r2SCAN gives Ac₂TiP₂N₆ [R-3m, #166] a volume per atom of 13.2 Å³/atom.
r2SCAN predicts that La4MgSi3O13 [P63] has a volume per atom of 13.2 Å³/atom.
r2SCAN gives Y₃Pt₄Ge₄ [Immm, #71] a volume per atom of 18.6 Å³/atom.
r2SCAN predicts that Ca₂₈Al₁₁ [Imm2, #44] has a volume per atom of 32.5 Å³/atom.
r2SCAN gives Ru₅Al₄Ge [P4/mmm, #123] a volume per atom of 13.3 Å³/atom.
r2SCAN gives Fe₂PSe₃ [Pm, #6] a volume per atom of 15.8 Å³/atom.
r2SCAN predicts that VFePt₂ [Pmmn, #59] has a volume per atom of 14.1 Å³/atom.
r2SCAN gives CaZn2Ga [Amm2] a volume per atom of 18.9 Å³/atom.
r2SCAN gives Zn₂NpO₂(PO₄)₂ [C2/m, #12] a volume per atom of 12.7 Å³/atom.
r2SCAN gives Sr₃Pd₄In₇ [C2/m, #12] a volume per atom of 23.8 Å³/atom.
r2SCAN gives Sc₅Mg₂Rh₂Ag [P4/mbm, #127] a volume per atom of 21.2 Å³/atom.
r²SCAN+U gives NaPuAs2O7 [P1] a volume per atom of 15.5 Å³/atom.